DFT results

Compound; Space group; Method; Semilocal E_g(surface)/E_g(bulk) [%]
SrTiN2 (strontium titanium nitride); P4/nmm, tetragonal; derived from a search for surface states (r2SCAN); 95
ScInO3 (scandium indium oxide); R3c, rhombohedral; derived from a search for surface states (r2SCAN); 74
CuMg2AlSe4; Pmn21; derived from a search for surface states (r2SCAN); 94
Cd4ZnS5; Cmc21; derived from a search for surface states (r2SCAN); 100